Calculated properties

the study of adsorption in HSE06 (starting from r2SCAN's structures) gives the (110) facet of titanium dioxide (TiO2) (C2/m) a H2O adsorption energy (HSE06) of -0.71 eV, a NH3 adsorption energy (HSE06) of -1.01 eV and a HSE06-calculated ΔΔE_ads(H2O − NH3) of 0.30 eV.
the study of adsorption in HSE06 (starting from r2SCAN's structures) predicts that the MnCuTeO6(001) surface (C2) has a H2O adsorption energy (HSE06) of -1.00 eV, a NH3 adsorption energy (HSE06) of -1.27 eV and a HSE06-calculated ΔΔE_ads(H2O − NH3) of 0.27 eV.
the study of adsorption in HSE06 (starting from r2SCAN's structures) predicts that the (001) surface of BaCu2VO5 (P212121) has a H2O adsorption energy (HSE06) of -0.86 eV.
the study of adsorption in HSE06 (starting from r2SCAN's structures) predicts that the IrGa2Cu3O6(13-1) surface (C2/m) has a H2O adsorption energy (HSE06) of -1.25 eV.
the study of adsorption in HSE06 (starting from r2SCAN's structures) gives the (110) surface of MgNiP2O7 (C2) (remark: on one of two sides that nearly tie) a H2O adsorption energy (HSE06) of -0.94 eV and a HSE06-calculated ΔΔE_ads(CO − H2O) of 0.42 eV.
the study of adsorption in HSE06 (starting from r2SCAN's structures) predicts that the (010) surface of SmTiO2N (Pmc21) has a H2O adsorption energy (HSE06) of -0.71 eV.
the study of adsorption in HSE06 (starting from r2SCAN+rVV10's structures) gives the ReCuAgCl6(001) surface (P21) (slab: large) a H2O adsorption energy (HSE06) of -0.36 eV.
the study of adsorption in HSE06 (starting from r2SCAN+rVV10's structures) predicts that the (010) facet of silver molybdate (Ag2MoO4) (Pnma) (slab: large) has a H2O adsorption energy (HSE06) of -0.52 eV.